Computed values

Cu2CdGeSSe3 [Cm, monoclinic] by r2SCAN meta-GGA → calculated smallest direct gap 0.300 eV
HgZnSeTe [P3m1, trigonal] by HISS → calculated smallest direct gap 0.492 eV
Pb2HfSe4 [I4/mmm, tetragonal] by revM11 → calculated smallest direct gap 5.166 eV
AlGaTe3 [Cc, monoclinic] by mTASK → calculated smallest direct gap 1.588 eV
KInO2 [P6_3/mmc, hexagonal], under biaxial strain of -1% in the (11-20) plane by HSE06 hybrid DFT → calculated smallest direct gap 3.872 eV, E_strained − E_unstrained 1.766 meV atom⁻¹, mean biaxial stress (tension positive) -1.978 GPa
SrH2SnO2BrCl [Cm, monoclinic] by HSE06 hybrid DFT → calculated smallest direct gap 3.737 eV
Ga2Al2N3As [Cmm2], on the lattice of Ga2Al2N3P by HSE06 hybrid DFT → calculated smallest direct gap 0.375 eV
Ba2Y2O5 [C2/m], -4.5% uniaxial strain along [100], other dimensions held by HSE06 hybrid DFT → calculated smallest direct gap 4.369 eV
InGa5As6 [P31m, trigonal] by SCAN+rVV10 → calculated smallest direct gap 0.485 eV
Al5P4Sb [Cm, monoclinic], at the lattice parameters of Ga5P4Sb by DFT (PBEsol) → calculated smallest direct gap 0.645 eV
Mg3CdO4 [Pmmm, orthorhombic], +1.5% [100] uniaxial strain by LDA (VWN) → calculated smallest direct gap 2.678 eV
PdS6F2 [C2/m] by HSE06 hybrid DFT → calculated smallest direct gap 2.571 eV
Cs2GeCl2I2 [I4/mmm] by TASK → calculated smallest direct gap 2.277 eV
BeZn3Te4 [P-43m, cubic], under biaxial strain of +3% in the (001) plane by HSE06 hybrid DFT → calculated smallest direct gap 2.396 eV
AgInTe2 (silver indium telluride) [I-42m, tetragonal], under biaxial strain of -0.5% in the (110) plane by DFT (PBEsol) → calculated smallest direct gap 1.032 eV; vs measured: unstrained AgInTe2 (I-42d): smallest direct gap 1.12 eV (300 K, absorption)
tetragonal scheelite bismuth vanadate, under biaxial strain of +2% in the (001) plane by DD-r2SCANH → calculated smallest direct gap 3.641 eV